Simulation summary

Crystal & Symmetry & Theory & E$_f$ [eV per atom] \\
\hline
Cs4Co2VReN7 & P-1 & DFT (r2SCAN) & -0.40 \\